The recoil ejection of NH from the surface of β-Si3N4(0001) with 6.0 F and 6.0 NH per nm² (kick 50° from the outward normal at a random open azimuth to the group NH as a whole, which has 2 N-Si bonds to the surface and whose N lies 1.32 Å below the highest atom, 1.50 nm² cell at 0 K, one trajectory after a recoil of 11.63 eV) was studied in r²SCAN molecular dynamics, where its kinetic energy of the NH along the normal (at 7.16 fs) equals 2.75 eV, its kinetic energy of the NH along the normal (at 19.71 fs) equals 0.59 eV, its kinetic energy of the NH along the normal (at 43.71 fs) equals 0.34 eV, its kinetic energy of the NH along the normal (at 64.84 fs) equals 0.61 eV, its kinetic energy of the NH along the normal (at 80.56 fs) equals 1.00 eV and its kinetic energy of the NH along the normal (at 94.06 fs) equals 1.23 eV.